Simulation summary

Task: estimate the r²SCAN+U with the gap of HSE06, with independent particles result for NiSn(BO3)2 (R-3).
Answer: extinction coefficient k of the film at 365 nm 0.00 and n (film, λ = 365 nm) 1.89

Task: estimate the r²SCAN, with independent particles result for LiSc3O4 (Pm-3m).
Answer: extinction coefficient k of the film at 365 nm 0.20 and n (film, λ = 365 nm) 0.91

Task: estimate the r²SCAN+U with the gap of HSE06, with independent particles result for Bi2NiO6 (P4_2/mnm).
Answer: extinction coefficient k of the film at 365 nm 0.83 and n (film, λ = 365 nm) 2.40

Q: What does r²SCAN, with independent particles give for Ca11Cd4In9 (Cmmm)?
A: The extinction coefficient k of the film at 365 nm is 2.61 and the n (film, λ = 365 nm) is 1.37.

Q: What does r²SCAN, with independent particles give for L12 YPt3?
A: The extinction coefficient k of the film at 365 nm is 3.06 and the n (film, λ = 365 nm) is 2.19.

Task: estimate the r²SCAN, with independent particles result for Pt4Cu3Ga (Pmmm).
Answer: extinction coefficient k of the film at 365 nm 2.87 and n (film, λ = 365 nm) 1.87

Q: What does r²SCAN+rVV10 with the gap of HSE06, with independent particles give for MgTa2S4 (P-3m1)?
A: The extinction coefficient k of the film at 365 nm is 1.28 and the n (film, λ = 365 nm) is 3.40.

Task: estimate the r²SCAN, with independent particles result for Sr3In (P63/m).
Answer: extinction coefficient k of the film at 365 nm 1.82 and n (film, λ = 365 nm) 1.15

Q: What does r²SCAN, with independent particles give for W3P (I-42m)?
A: The extinction coefficient k of the film at 365 nm is 3.19 and the n (film, λ = 365 nm) is 2.99.

Task: estimate the r²SCAN, with independent particles result for BaAuSn3 (I4mm).
Answer: extinction coefficient k of the film at 365 nm 3.22 and n (film, λ = 365 nm) 1.95

Q: What does r²SCAN+U with the gap of HSE06, with independent particles give for Gd2Mo2O7 (I4_1/a)?
A: The extinction coefficient k of the film at 365 nm is 0.06 and the n (film, λ = 365 nm) is 2.40.

Q: What does r²SCAN, with independent particles give for HfIn (R-3m)?
A: The extinction coefficient k of the film at 365 nm is 3.21 and the n (film, λ = 365 nm) is 1.99.

Q: What does r²SCAN, with independent particles give for MnCo2Al4 (R-3m)?
A: The extinction coefficient k of the film at 365 nm is 2.06 and the n (film, λ = 365 nm) is 2.88.

Q: What does r²SCAN+rVV10 with the gap of HSE06, with independent particles give for ordered Ga0.5Al0.5Sb (R3m)?
A: The extinction coefficient k of the film at 365 nm is 1.54 and the n (film, λ = 365 nm) is 4.23.

Q: What does r²SCAN, with independent particles give for Mn2Pd9Sb (P4/mmm)?
A: The extinction coefficient k of the film at 365 nm is 2.83 and the n (film, λ = 365 nm) is 1.94.

Q: What does r²SCAN, with independent particles give for Sc5Rh2In4 (Pbam)?
A: The extinction coefficient k of the film at 365 nm is 2.46 and the n (film, λ = 365 nm) is 2.38.